Formula, Space group, Case, Functional, Result
PbSe, -, "thin film exposing the (110) face, about 9 Å thick", HSE06@PBE, valence band maximum below the vacuum level 5.10 eV
δ-HfN, -, -, WC, DOS within ~0.4 eV of EF 0.316 states/eV per atom
Si2CGe, Pmn21, "neutral Si-on-C antisite, 32-atom cell", r2SCAN+D3(BJ), DOS within ~0.4 eV of EF 0.156 states/eV per atom
zinc-blende ZnS, F-43m, "(110) surface, 9.5 Å film", PBEsol, nearest-neighbor distance averaged over all atoms 2.278 Å; height difference between the highest and lowest nuclei in the film 7.855 Å; closest atom–atom distance 2.244 Å
Li3LaCSe, P3m1, "(11-20) surface, 6.1 Å film", AM05, electron affinity 1.82 eV
L12 HfRh₃, -, "Ta(Hf), 1 in 8", r2SCAN, DOS within ~0.4 eV of EF 0.768 states/eV per atom
B19 TiPt, "Pmma, no. 51", "(100) surface plane, 6.9 Å film", PBEsol, nearest-neighbor distance averaged over all atoms 2.659 Å; height difference between the highest and lowest nuclei in the film 4.656 Å; closest atom–atom distance 2.615 Å
VO₂, -, "thin film exposing the (100) face, about 11 Å thick", PBEsol, electron work function 5.72 eV